Zr2Pd2AlSb (I-42d) by r²SCAN => energy above hull 18 meV/atom, cohesive energy 5.13 eV/atom, density 7.30 g/cm³, formation energy with spin-orbit coupling -0.846 eV/atom